{"formula": "gas-phase dissociative electron attachment e⁻ + ZnCl(OtBu) → Zn(OtBu) + Cl⁻", "xc": "ωB97M-V//ωB97X-D3(BJ)", "remark": "not checked against measurements", "thermodynamic threshold energy at 0 K [eV]": 0.94}
{"formula": "Ar/1H-WS2 (one Ar atom, pristine free-standing monolayer)", "xc": "RPBE-D3(0) on r2SCAN+rVV10 geometries", "remark": "r2SCAN+rVV10 missed its lab check on the few such cases measured; partly strain, at r2SCAN+rVV10's lattice constant", "relative energy of the membrane-crossing TS (free gas + sheet = 0) [eV]": 14.66, "energy difference between the permeation transition state and the physisorbed state [eV]": 14.77}
{"formula": "sapphire (aluminum(III) oxide)", "case": "point defect V_Al, charge +3, spin 2, about C1 symmetry, nucleus: O with 4 Al at 1.88 to 2.03 Å, 2.47 Å from the atom with the most spin", "xc": "r2SCAN on HSE06 geometries", "remark": "a lower, rearranged state exists; the state is in doubt; the ground state is unsure", "C_Q(¹⁷O) [MHz]": -1.48, "spin-up minus spin-down electron count in the atom's Voronoi cell [electrons]": 0.181}
{"formula": "titanium(III) nitride", "sg": "Fm-3m, no. 225", "case": "vacancy-assisted Al migration, on the N sublattice, in a pair with one N vacancy", "xc": "r2SCAN", "remark": "this method missed its lab check", "Q at fixed vacancy concentration [eV]": 2.07}